## GeSi7 (I-42m), -1.5% biaxial strain in the (001) plane, other dimensions held
Tersoff (force field) results
strain energy per atom: 6.271 meV per atom
average in-plane stress (tensile positive): -3.403 GPa

## BaIn4Si3 (barium indium silicide) (P4/mmm), under uniaxial strain of +0.8% in the [100] direction
revPBE results
N(E) within ~0.2 eV of EF: 0.461 states/eV per atom
strain energy per atom: 0.084 meV per atom
uniaxial normal stress (compression negative): 0.091 GPa